Simulation summary

Within HSE06, trigonal LaYPd₂Ga₂ [P3̄m1] (in the unit cell of LaScPd₂Ga₂) is found to have a DOS near E_F (about ±0.2 eV) of 0.520 states/eV per atom.
Within HSE06, NbFe2In [Fm-3m] (+1% biaxial strain in the (110) plane) is found to have a theoretical bandgap of 1.29 eV.
Within LDA, 4Ha-TaSe₂ ((0001)-plane biaxial strain: -2%) is found to have a DOS near E_F (about ±0.4 eV) of 0.665 states/eV per atom.
Within PBEsol, tetragonal La₃Cd₂ [I4/mmm] is found to have an average volume per atom of 29.3 Å^3/atom.
L12 Pt₃In [Pm3̄m] was studied in r²SCAN (remark: without LO-TO splitting), where its highest optical phonon frequency at Γ equals 182 1/cm.
tetragonal MgO [P4₂/mnm] (-1.5% strain along the [110] axis, no transverse cell relaxation) was studied in DD-r²SCANH, where its theoretical minimum direct band gap equals 7.098 eV. When unstrained MgO (Fm-3m) is measured, the band gap is 7.83 eV.
trigonal Al₆P₄AsSb [P3m1] was studied in r²SCAN, where its hole eff. mass (directional harmonic avg.) equals 0.293 m₀.
Mg2Ni4AsP3 [Amm2] (+5.4% shear strain between [100] and [001]) was studied in r²SCAN, where its DOS near E_F (about ±0.2 eV) equals 0.421 states/eV per atom, its elastic strain energy equals 3.941 meV atom⁻¹ and its shearing stress equals 1.746 GPa.